* aqueous [Pd(NO3)2(H2O)2] complex, square planar, singlet, ligand bound by 2 O; ligand, in any protonation state: nitrate: B3LYP-D4/C-PCM with no outer waters highest harmonic wavenumber 3741 cm-1
* gas-phase Ir(acac)(CO)2 + HBr → IrBr(CO)2 + Hacac, Hacac: acetylacetone (enol), acac: acetylacetonate: ωB97X-D3(BJ) Ir-O distance (reacting bond in the first reactant) 2.04 Å, Ir-O Mayer bond order (reacting bond in the first reactant) 0.94, Hirshfeld charge on the Ir in the first reactant 0.09 e, H-Br distance (reacting bond in the second reactant) 1.42 Å, H-Br Mayer bond order (reacting bond in the second reactant) 0.99
* Ge on Si's site near the interface of SiO2 on Si0.75Ge0.25(110) strained to Si, 5.0 Å into the amorphous SiO2 from interface 1, at a site bonded to 4 O, Fermi level at the VBM of Si0.75Ge0.25, against Ge and Si: HISS (remark: one site in one model; not checked against measurements) formation energy (charge 0) 3.96 eV
* hydroxylated anatase TiO2(001), with 4.7 terminal OH per nm², surface O atom (bonded to H and Ti, and to Hf of the adsorbate; 0.5 Å above the adsorbate-free surface's top heavy atom) beside intact adsorbed HfI4, coverage 0.78 per nm²: r²SCAN+rVV10 (remark: the real surface's full reconstruction is left out) bond length O-H 0.96 Å, bond length O-Ti 2.03 Å, bond length O-Hf (to the adsorbate) 2.07 Å
* gaseous C2F5I, name: pentafluoroiodoethane: binary-encounter-Bethe (BEB) theory on G0W0 levels//ωB97X-D3(BJ) (remark: not checked against measurements) total electron-impact ionization cross section at 100 eV 13.1 Å², total electron-impact ionization cross section at 200 eV 11.4 Å², total electron-impact ionization cross section at 500 eV 7.24 Å², total electron-impact ionization cross section at 1000 eV 4.55 Å²
* ordered Hf0.5Zr0.5O2 (Pc), Al–Ga defect pair (Al_Hf–Ga_Hf), ferroelectric orthorhombic phase with alternating (001) planes of Hf and Zr, q = -2: r2SCAN Bader charge of O (one atom 1.0 Å from the defect's centre) -1.36 e, Bader charge of O (one atom 1.7 Å from the defect's centre) -1.39 e, Bader charge of O (mean over 2 atoms 2.4 Å from the defect's centre) -1.36 e, Bader charge of Zr (one atom 2.8 Å from the defect's centre) 2.67 e, Bader charge of O (one atom 2.8 Å from the defect's centre) -1.32 e, Bader charge of O (mean over 2 atoms 2.9 Å from the defect's centre, the lower in value of 2 sorts there) -1.42 e
* amorphous In-Zn oxide (In:Zn = 1:2), O atom (bonded to 2 In and 2 Zn at 1.94 to 2.20 Å), defect-free, quenched sample 3: r2SCAN (remark: such values missed their lab check; a learned potential made the glass) quadrupole coupling C_Q of ¹⁷O -1.60 MHz, field-gradient asymmetry η 0.45
* gaseous TiCl3(dmp), name: trichloro(3-dimethylaminopropyl)titanium: ωB97X-D3(BJ) Hirshfeld charge on the Ti atom 0.39 e, least positive Hirshfeld charge on one Cl atom -0.20 e, most positive Hirshfeld charge on one Cl atom -0.17 e, Hirshfeld charge on the 3-dimethylaminopropyl ligand 0.17 e
* breaking of the Si-O bond in a cluster model of SiO2, Si(OSiH3)F2-OSiH3, on reaction with HF2⁻ in the aqueous phase, 6 extra explicit H2O, [etchant] = 1 M, associative pathway: ωB97M-V/SMD//B3LYP-D4 (remark: this method missed its lab check) Gibbs energy barrier at 25 °C (largest rise from the reactants or any minimum reached first) 30.8 kJ/mol, log10 of the Eyring rate per bond in s⁻¹ (25 °C, 1 mol/L of etchant) 7.4, log10 of the second-order Eyring rate constant per bond in L mol⁻¹ s⁻¹ (25 °C, dilute limit) 7.4
* TiN (Fm-3m), open step (edge ∥ [11-2]) on the (111) surface (Ti termination), (7 11 9) vicinal surface, unreconstructed, single-layer step, terrace 13.4 Å, second-lowest edge termination in PBEsol at midway chemical potentials, lowest-coordinated atom Ti with 2 neighbours, zero net excess relative to bulk and terraces: LDA on rescaled PBEsol geometries (remark: the same calculation in r2SCAN+rVV10 missed its lab check; the unreconstructed terrace may be unstable against steps) step formation energy per period 768 meV, step formation energy per length 150.0 meV/Å
* an interstitial H2 molecule in amorphous In-Zn oxide (In:Zn = 1:3), mean over sites beside voids: r²SCAN + transition-state theory (remark: a learned potential made the glass; not checked against measurements) log10 of the lowest-barrier hop's rate per second (charge 0, H2 moves to another place, at 100 °C) 0.3
* reaction SiF* → F* + Si* on Si-terminated NbSi2(10-12) precovered with 13.7 Si per nm², cell cross-section 1.53 nm^2: rev-vdW-DF2 (remark: not checked against measurements; the surface itself rearranges; the layer has a lower arrangement that the search missed) reaction energy (each species adsorbed separately) -0.36 eV
* α-cristobalite SiO2(101) terminated by 4.9 non-geminal single silanol groups per nm², reaction O-WCl4* + NH3 → O-WCl3(NH2)* + HCl (co-reactant's ligand exchange; following O-H* + WCl5 → O-WCl4* + HCl; the grafted W is bonded to one O and one OH of the surface), periodic surface cell, 1.63 nm²: transition-state theory on HSE06-D3(BJ)//r²SCAN+rVV10 with a ωB97M-V cluster correction (remark: r2SCAN+rVV10 missed its lab check on barriers; a lower path may exist; the products lie above the transition state; the saddle may be that of another motion) log10 of the rate constant of crossing the barrier in s⁻¹ (from the adsorbed state, 100 °C) -5.0, log10 of the rate constant of crossing the barrier in s⁻¹ (from the adsorbed state, 200 °C) -0.9, log10 of the rate constant of crossing the barrier in s⁻¹ (from the adsorbed state, 300 °C) 1.8, log10 of the rate constant of crossing the barrier in s⁻¹ (from the adsorbed state, 400 °C) 3.7
* ordered Mg0.5Zn0.5Se (P-4m2), Zn-site Re, ordered alloy: r²SCAN+rVV10 with HSE06 band edges (remark: a further charge may be stable; a charge may not be stable) highest stable charge 3 e
* InF3 surface with (01-12) orientation, ligand transfer F* + TiCl4 → Cl* + TiFCl3, which hands Cl to a top In atom (originally bonded to 6 F; already with 1 Cl in place of as many F), 1.17 nm^2 surface supercell: r²SCAN+rVV10 zero-point correction to the adsorption energy before reaction 0.05 eV, zero-point correction to the reaction energy (from the separated reactants to the separated products) 0.00 eV
* clean (-111) face of ZrO2 in the monoclinic phase, surface Zr atom (bonded to 6 O, and to C of the adsorbate; 0.7 Å below the adsorbate-free surface's top heavy atom; one of 2 alike) beside the adsorbed product of the step ZnEt* → Zn* + Et* (earlier: ZnEt2 dissociates at its bond to Et), adsorption density 0.75 nm⁻²: HSE06 ΔSCF on r²SCAN+rVV10 geometries (remark: its lab check passed, but had no case like this; the product may have lower forms; less sure for a transition metal in a compound) core-level Zr 3d5/2 binding-energy shift (relative to the substrate's own line) -0.52 eV